Calculated properties

formula, space group, theory, result
hexagonal Sc6Ga2Al, P-62m, r2SCAN meta-GGA, resistivity times mean free path along worst axis 73.9 ×10⁻¹⁶ Ω m²; spin polarisation of current 52 %
Cu3Ag, I4/mmm, r2SCAN meta-GGA, resistivity times mean free path along worst axis 7.88 ×10⁻¹⁶ Ω m²
rhombohedral ThSc2, R-3m, r2SCAN meta-GGA, resistivity times mean free path along worst axis 14.8 ×10⁻¹⁶ Ω m²
VCrAs4, Cm, r2SCAN meta-GGA, resistivity times mean free path along worst axis 98.7 ×10⁻¹⁶ Ω m²
orthorhombic Pd6Zn5As, Immm, r2SCAN meta-GGA, resistivity times mean free path along worst axis 24.8 ×10⁻¹⁶ Ω m²
hexagonal CaZrNi2As2, P6_3/mmc, r2SCAN meta-GGA, resistivity times mean free path along worst axis 44.1 ×10⁻¹⁶ Ω m²
orthorhombic Y3IrPd2, Cmmm, r2SCAN meta-GGA, resistivity times mean free path along worst axis 13.1 ×10⁻¹⁶ Ω m²
rhombohedral LaAu2Al, R-3m, r2SCAN meta-GGA, resistivity times mean free path along worst axis 24.2 ×10⁻¹⁶ Ω m²
orthorhombic Cu2NiSn, Pmmn, r2SCAN meta-GGA, resistivity times mean free path along worst axis 11.9 ×10⁻¹⁶ Ω m²
tetragonal La2CrIr3As4, P-4m2, r2SCAN meta-GGA, resistivity times mean free path along worst axis 119 ×10⁻¹⁶ Ω m²
tetragonal Sc3HfCu2, P4mm, r2SCAN meta-GGA, resistivity times mean free path along worst axis 22.4 ×10⁻¹⁶ Ω m²; spin polarisation of current 9 %
monoclinic Ba2CoPdO6, C2/m, r2SCAN+U, resistivity times mean free path along worst axis 570 ×10⁻¹⁶ Ω m²; spin polarisation of current -100 %